At the HSE06 on r2SCAN geometries level, the metal atom (of those within 4 Å) whose 1s level changes most at an O vacancy (charge +2) in amorphous indium-zinc oxide (1:3 In:Zn) (remark: such values missed their lab check; a learned potential made the glass; some sites include a lasting rearrangement of the glass) shows an arithmetic mean of the unsigned ⁶⁷Zn quadrupole couplings C_Q (eQV_zz/h) at 15 such zinc sites of 38.1 MHz, a smallest absolute ⁶⁷Zn quadrupole coupling constant C_Q among 15 sites occupied by Zn of 15.1 MHz, an upper end of the range of ⁶⁷Zn C_Q magnitudes across 15 sites occupied by zinc of 57.7 MHz, a 1σ variation over 15 Zn sites in the unsigned ⁶⁷Zn NMR quadrupolar coupling C_Q of 16.6 MHz, a size of the quadrupole coupling C_Q of ⁶⁷Zn (mean over the 7 sites where it's bonded to 3 O) of 54.3 MHz and a size of the quadrupole coupling C_Q of ⁶⁷Zn (mean over the 8 sites where it's bonded to 4 O) of 23.9 MHz. According to HSE06 on r2SCAN geometries, the nearest metal to an H on metal at interstitial H (charge -1) in amorphous InGaZnO₄ generated with a cooling rate of 3 K/ps (remark: such values missed their lab check; a learned potential made the glass; most sites include a lasting rearrangement of the glass; most sites probably have a lower form) has an arithmetic mean of the unsigned ⁶⁷Zn quadrupole couplings C_Q (eQV_zz/h) at 15 such zinc sites of 19.8 MHz, a smallest absolute ⁶⁷Zn quadrupole coupling constant C_Q among 15 sites occupied by Zn of 6.0 MHz, an upper end of the range of ⁶⁷Zn C_Q magnitudes across 15 sites occupied by zinc of 37.5 MHz, a 1σ variation over 15 Zn sites in the unsigned ⁶⁷Zn NMR quadrupolar coupling C_Q of 9.9 MHz, a size of the quadrupole coupling C_Q of ⁶⁷Zn (mean over the 10 sites where it's bonded to 3 O and 1 H) of 20.4 MHz and a size of the quadrupole coupling C_Q of ⁶⁷Zn (mean over the 5 sites where it's bonded to 4 O and 1 H) of 18.5 MHz.